compound & case & theory & remark & intra-adsorbate Cl–H bond length [angstrom] \\
\hline
HCl adsorbed on Ru/Si-terminated CsCl-type RuSi(110) precovered with 8.2 Cl per nm² & 0.97 nm² cell & rev-vdW-DF2 & the surface itself rearranges; the layer has a lower arrangement that the search missed; the search may have missed a lower arrangement of the layer & 1.30 \\
HCl adsorbed on Si-terminated TaSi2(10-12) precovered with 9.2 Cl per nm² & 1.53 nm² cell & rev-vdW-DF2 & the surface itself rearranges; the layer has a lower arrangement that the search missed; may include a further rebuilding of the surface; the layer is metastable & 1.30 \\